DFT results

| compound | space group | case | theory | remark | result |
|---|---|---|---|---|---|
| InAlN2 | I-42d | (110) surface, 10.0 Å film | r2SCAN | - | VBM depth below vacuum 5.51 eV |
| GeHfO$_6$Sr$_2$ | Fm$\bar{3}$m, #225 | - | GW (G₀W₀@PBEsol) | - | calculated band-gap energy 6.54 eV |
| AlLuNiRe (110) surface | F$\bar{4}$3m, #216 | t$_{film}$ = 8.9 Å | vdW-DF | - | calculated band-gap energy 0.00 eV |
| C49 titanium disilicide (100) surface | Cmcm, #63 | t$_{film}$ = 3.5 Å | SevenNet-0 (machine-learned potential) | - | surface energy σ 1.77 J/m2 |
| CGeSi$_2$ | R3m, #160 | neutral interstitial F atom, supercell of 28 atoms | RPBE | - | DOS within ~0.4 eV of E$_F$ 0.178 states/eV per atom |
| Cs2PdI6 | I4/mmm | (100) surface, 9.2 Å film | r2SCAN | - | surface energy σ 0.13 J/m2 |
| CdO | - | (110) film, about 9 Å thick | HSE06@PBE | - | calculated E$_g$^dir 1.391 eV |
| BrClNa$_2$ (110) surface | P4/mmm, #123 | t$_{film}$ = 14.4 Å | PBEsol | - | CBM depth below vacuum 1.96 eV |
| Br$_3$PSc$_2$ | P4/mmm, #123 | neutral antisite P on the Br sublattice (2-fold site), supercell of 24 atoms | PBEsol | - | DOS within ~0.4 eV of E$_F$ 0.349 states/eV per atom |
| OSSc$_2$Se (11$\bar{2}$0) surface | P6$_3$mc, #186 | t$_{film}$ = 3.6 Å | LDA | - | calculated band-gap energy 1.83 eV |
| orthorhombic TiNiSi | Pnma | - | PBEsol | - | enthalpy of formation -0.91 eV/atom |
| rock-salt tantalum carbide | Fm$\bar{3}$m, #225 | - | r2SCAN | doubtful | DOS within ~0.4 eV of E$_F$ 0.291 states/eV per atom |